rev-vdW-DF2 run on (2×1)-reconstructed Si(100) surface with each dimer atom capped by a single H, band of the antisymmetric B-Cl stretch of Cl bonded to B (one mode per cell) at the reacting site after the step Si-H* + BCl3 → Si-BCl2* + HCl, computational cell 1.2 nm² in area (remark: the product may have lower forms) finished: harmonic vibrational frequency = 860 cm⁻¹
PBEsol at r²SCAN's lattice run on α-quartz SiO2 (P3221), B on Si's site next to a vacancy of O, charge 0, C1 symmetry, local vibrational mode: the highest of 4, mainly a stretch of O-B (remark: its lab check passed, but had no case like this) finished: harmonic frequency = 1352 cm⁻¹